First-principles data

TiHfCN (space group #123) (uniaxial strain ε = -1.6% along [001]) was studied in PET-OMAD-S (machine-learned potential), where its volume per atom equals 10.7 Å3/atom.

Within PBE+U, Eu2Rh3Sn5 (space group Cmc21) is found to have an a-axis lattice constant of 4.561 Å, a unit-cell edge length b of 27.07 Å and a c of 7.300 Å.

Within PET-OMat-S (machine-learned potential), TiIrAl (space group #156) is found to have a ΔEf of -0.43 eV per atom.

Within LDA, Cs2ZnF4 (space group I4/mmm) (at 2 GPa) is found to have a calculated Eg of 4.95 eV.